Calculated properties

half-Heusler NiTiSi, compare: structure | LDA against the same structure | LDA energy above the lower-energy polymorph in the trial report: 77 meV/atom